First-principles data

When a Zn atom (bonded to 4 O; to 5 O without the defect; 3.58 Å from the defect) at interstitial H (charge -1; as a hydroxyl; nearest metals Ga at 2.3 Å, Zn at 2.4 Å, Zn at 2.7 Å, Ga at 2.8 Å and In at 2.9 Å) in a-InGaZnO4 at a low density of 5.53 g/cm³ is calculated with DFT-r2SCAN (remark: such values missed their lab check; a learned potential made the glass; metals trap two of the electrons, and in HSE06 such forms are almost never as stable as charge +1), the electric quadrupole interaction constant C_Q(⁶⁷Zn) is -18.7 MHz and the quadrupolar asymmetry is 0.18.

When a Zn atom (bonded to 4 O; 3.54 Å from the defect) at interstitial H (charge -1; as H on metal; nearest metals Zn at 1.7 Å, In at 1.8 Å, In at 2.7 Å, Zn at 3.3 Å and In at 3.4 Å) in a-In–Ga–Zn–O with cation ratio In:Ga:Zn = 1:3:6 is calculated with LAK on r2SCAN geometries (remark: such values missed their lab check; a learned potential made the glass; usually not the lowest form at this charge), the electric quadrupole interaction constant C_Q(⁶⁷Zn) is -12.4 MHz.

We ran HSE06 on r2SCAN geometries on a Zn atom (bonded to 4 O; 2.43 Å from the defect) at interstitial H (charge -1; as a hydroxyl; nearest metals Zn at 2.2 Å, Zn at 2.4 Å, In at 2.6 Å, In at 2.6 Å and In at 2.7 Å) in a-InZnO (In:Zn = 1:1) (remark: such values missed their lab check; a learned potential made the glass; metals trap two of the electrons, and in HSE06 such forms are almost never as stable as charge +1; includes a lasting rearrangement of the glass) and found that its electric quadrupole interaction constant C_Q(⁶⁷Zn) is -18.2 MHz.

We ran DFT-r2SCAN on a Zn atom (bonded to 4 O; to 5 O without the defect; 3.42 Å from the defect) at an O vacancy (charge 0; the missing O was bonded to 2 In and 2 Zn; nearest metals In at 1.4 Å, Zn at 2.1 Å, In at 2.7 Å, Zn at 3.2 Å and Zn at 3.3 Å) in a-InZnO (In:Zn = 1:3) (remark: such values missed their lab check; a learned potential made the glass; includes a lasting rearrangement of the glass) and found that its electric quadrupole interaction constant C_Q(⁶⁷Zn) is -14.6 MHz and its quadrupolar asymmetry is 0.65.

We ran LAK on r2SCAN geometries on a Zn atom (bonded to 5 O; to 4 O without the defect; 2.50 Å from the defect) at an O vacancy holding two H (charge +2; as one H on metal and a hydroxyl; the missing O was bonded to 4 Zn; nearest metals Zn at 2.0 Å, Zn at 2.3 Å, Zn at 2.3 Å, Zn at 2.3 Å and Zn at 3.5 Å) in amorphous In-Ga-Zn oxide (In:Ga:Zn = 1:1:4) (remark: such values missed their lab check; a learned potential made the glass) and found that its electric quadrupole interaction constant C_Q(⁶⁷Zn) is -13.7 MHz.

We ran HSE06 on r2SCAN geometries on a Zn atom (bonded to 4 O; 3.00 Å from the defect) at interstitial H (charge +1; as a hydroxyl; nearest metals Zn at 2.2 Å, Zn at 2.3 Å, Zn at 2.4 Å, In at 2.8 Å and In at 2.9 Å) in a-In–Ga–Zn–O with cation ratio In:Ga:Zn = 5:1:6 (remark: such values missed their lab check; a learned potential made the glass) and found that its electric quadrupole interaction constant C_Q(⁶⁷Zn) is 13.3 MHz.

We ran HSE06 on r2SCAN geometries on a Zn atom (neighbours O at 1.93, 1.93 and 2.06 Å; H at 1.71 Å; nearest metal Zn at 2.97 Å; 1.71 Å from the defect) at interstitial H (charge -1; as H on metal; nearest metals Zn at 1.7 Å, In at 1.9 Å, Zn at 3.2 Å, Ga at 3.3 Å and Ga at 3.3 Å) in a-In–Ga–Zn–O with cation ratio In:Ga:Zn = 1:1:2 (remark: such values missed their lab check; a learned potential made the glass; usually not the lowest form at this charge; the sign means little, as η is near 1) and found that its electric quadrupole interaction constant C_Q(⁶⁷Zn) is -21.4 MHz and its quadrupolar asymmetry is 0.89.

When a Zn atom (bonded to 4 O; to 3 O without the defect; 2.54 Å from the defect) at interstitial H (charge -1; as a hydroxyl; nearest metals Zn at 2.3 Å, In at 2.5 Å, Zn at 2.5 Å, In at 2.6 Å and Ga at 2.7 Å) in a-In–Ga–Zn–O with cation ratio In:Ga:Zn = 2:1:2 is calculated with DFT-r2SCAN (remark: such values missed their lab check; a learned potential made the glass; it may ionize in a larger cell; metals trap two of the electrons, and in HSE06 such forms are almost never as stable as charge +1; includes a lasting rearrangement of the glass), the electric quadrupole interaction constant C_Q(⁶⁷Zn) is 19.6 MHz and the quadrupolar asymmetry is 0.23.